DFT results

We ran LDA on vacancy-compensated Al-doped Pca2₁ HfO$_{2}$, Al on 6.25% of cation sites and vacancies on 1.56% of O sites (0 GPa, one Hf$_{30}$Al$_{2}$O$_{63}$ quasirandom supercell, lowest of the unconstrained ferroelectric switching paths found, 32 formula units) (remark: not checked against measurements; may be too low; the saddle is unconfirmed) and found that its transition-state energy for polarization switching, relative to the initial polar state is 38.8 meV per formula unit.
We ran LDA on r2SCAN+rVV10 geometries on a free-standing (101) film of 4 cation layers cut from polar orthorhombic (Pca21) HfO2 (polar axis c, 1×2 cell, with 1 × (O²⁻ added on the positive face and O²⁻ taken off on the negative face) per 73 Å² cell) (remark: not checked against measurements) and found that its energy of the parent bulk crystal relative to the bulk monoclinic (P21/c) phase is 48.6 meV per cation.
When the reaction C5H13O3Si* + H* → C5H14O3Si at a full inhibitor layer of trimethoxy(propyl)silane (bound by Si(nPr)(OMe)3 + H* → SiC5H13O2* + CH4O; 1.6 per nm²) on amorphous Ta2O5 with 4.7 OH per nm² (1.27 nm² cell) is calculated with HSE06-D3(BJ)//r2SCAN+rVV10 (remark: r2SCAN+rVV10 missed its lab check on layers' densities and losses; a higher saddle may lie on the way; one patch of a glass that a learned potential made; other bonds change too; the slab has a lower form), the activation energy (E$_{act}$) is 1.58 eV.
We ran harmonic transition-state theory on r2SCAN+rVV10//rev-vdW-DF2 on the surface reaction SiH$_{2}$Cl* → SiH$_{2}$* + Cl* on the Si-terminated MnP-type RhSi(011) surface (axes b < a < c) (remark: the same calculation in rev-vdW-DF2 missed its lab check on barriers) and found that its lg(k$_{fwd}$/s⁻¹) at 200 °C is 11.6, its lg(k$_{fwd}$/s⁻¹) at 300 °C is 11.9, its lg(k$_{fwd}$/s⁻¹) at 400 °C is 12.0 and its 300 °C reverse rate constant per site at unit coverages, log10(k/s⁻¹) is 9.9.